MgCdZnTe3 (space group R3m) by r2SCAN-L -> electron effective mass 0.14 m_e
rhombohedral As2S2Se (space group No. 166) by DFT-LDA -> electron effective mass 0.17 m_e
Ca2Mg4Te5S (space group C2/m) by r²SCAN (remark: doubtful) -> electron effective mass 0.36 m_e
triclinic Na2AsPS4 (space group No. 1) by r2SCAN+D3(BJ) -> electron effective mass 0.71 m_e
PbSbNO2 (space group Ima2) by DFT-LDA (remark: doubtful: the gap is so narrow that the bands may be inverted) -> electron effective mass 2.22 m_e
tetragonal CaSr3S3O (space group No. 123) by r²SCAN -> electron effective mass 0.44 m_e
tetragonal Ag2AsPN4 (space group No. 82) by r2SCAN+D3(BJ)-ATM -> electron effective mass 0.31 m_e
Pb5ZnS5Te (space group Cm) by GGA-PBEsol -> electron effective mass 0.43 m_e
TiGe2O6 (space group P-31m) by r2SCAN+D3(BJ) -> electron effective mass 1.34 m_e
trigonal GaNaPH (space group No. 156) by PBEsol+D3(BJ)+SOC -> electron effective mass 0.30 m_e
Rb6OTe2 (space group P-3m1) by PBEsol+D4 -> electron effective mass 0.25 m_e
triclinic Ag2BaSiS3Se (space group No. 1) by TM -> electron effective mass 0.27 m_e